| Formula | Space group | Theory | Theoretical smallest direct band-gap energy Eg,dir [eV] |
|---|---|---|---|
| monoclinic PdBr4 | P2/c | DFT-HSE06 | 1.12 |